Computed values

- TiN (Fm-3m), randomly placed Cl atoms on N sites, 2.9 per 100 lattice sites, or 6% of the N sites: DFT-PBEsol shortest Cl–Cl distance 2.76 angstrom, shortest Cl–N distance 2.85 angstrom, shortest Cl–Ti distance 2.25 angstrom, shortest N–N distance 2.85 angstrom, shortest N–Ti distance 1.90 angstrom, shortest Ti–Ti distance 2.64 angstrom
- hexagonal TaN (tantalum nitride) (P-6m2), random distribution of Cl on the N sublattice, c = 2.9/100 per lattice site, or 6% relative to N sites only: DFT-PBEsol shortest Cl–Cl distance 4.19 angstrom, shortest Cl–N distance 2.86 angstrom, shortest Cl–Ta distance 2.30 angstrom, shortest N–N distance 2.84 angstrom, shortest N–Ta distance 2.16 angstrom, shortest Ta–Ta distance 2.79 angstrom